Calculated properties

[rev-vdW-DF2//r2SCAN+rVV10] amorphous HfO2 bearing 6.7 OH per nm², with adsorbed HI, coverage 0.84 per nm², reacted: split into I (on Hf) and H (on O), 1 I-H bond opened (remark: not checked against measurements; one small patch, and a learned potential made the glass; other products may be lower): reactive adsorption energy from the gas (negative if exothermic) = -1.23 eV
[r2SCAN-D4//ωB97X-D3(BJ)] gas-phase ligand exchange Cu(hfac)(vtms) + AlH3 → CuH(vtms) + AlH2(hfac), hfac: hexafluoroacetylacetonate, vtms: vinyltrimethylsilane, SiC5H12 (remark: not checked against measurements): transition-state enthalpy at 298 K (relative to the separated reactants, singlet path, step 2 of 2) = -138.9 kJ/mol
[r2SCAN+rVV10] polar o-Hf0.5Zr0.5O2 with 25% of the cations replaced by Ti, zero stress, single Hf12Zr12Ti8O64 SQS, single domain, axis 1 ∥ long axis, axis 3 ∥ P (fluorite reference): clamped-ion piezoelectric constant e33 = 0.68 C/m², internal-strain part of the piezoelectric constant e33 = -3.33 C/m², clamped-ion elastic constant C33 = 446 GPa
[scalar-relativistic r2SCAN] an isolated pair of neutral K and Bi atoms, lowest electronic state found, spin-unrestricted: expectation value of S² (0.3 Å apart) = 2.01, expectation value of S² (0.35 Å apart) = 2.02, expectation value of S² (0.4 Å apart) = 2.01, expectation value of S² (0.45 Å apart) = 2.01, expectation value of S² (0.5 Å apart) = 2.02, expectation value of S² (0.6 Å apart) = 2.01